SnS-type PbSnSSe monolayer with an upper Sn–Se sublayer and a lower Pb–S sublayer, fixed-lattice uniform reversal, at the transition state by r2SCAN+rVV10 (remark: not checked against measurements) -> Pb-Se distance (Pb with 5 neighbors) 2.75 Å, shortest Pb-S distance (Pb with 5 neighbors) 2.93 Å, longest Pb-S distance (Pb with 5 neighbors) 3.11 Å, Sn-S distance (Sn with 5 neighbors) 2.57 Å, shortest Sn-Se distance (Sn with 5 neighbors) 2.92 Å, longest Sn-Se distance (Sn with 5 neighbors) 3.10 Å